{"compound": "MoI4 on the (110) surface of molybdenum precovered with 14.3 aluminum atoms per nm²", "system": "cell cross-section 1.12 nm^2", "method": "rev-vdW-DF2", "net Bader charge on the adsorbate [e]": -2.63, "work function change on adsorption [eV]": -0.06, "highest harmonic wavenumber of the adsorbate [cm-1]": 205}